Calculated properties

Compound & Case & Method & Remark & Energy of the solute at its most stable segregation site minus that on a substitutional site in bulk NiSi [eV] \\
\hline
As substituting for Si at the coincidence interface of Pnma NiSi(010) with Ta-terminated WC-type TaN(0001) & one solute atom per 1.42 nm², matched at 5:19 surface cells, rotated by 7.4°, TaN strained by 3.5% and -3% & r²SCAN & not checked against measurements; an idealized interface, with no sites tried inside the TaN & -0.29 \\
Ru substitution for Ni at the (111) TB in MnP-type NiSi & 1.14 nm² per solute atom & r²SCAN & not checked against measurements & -0.33 \\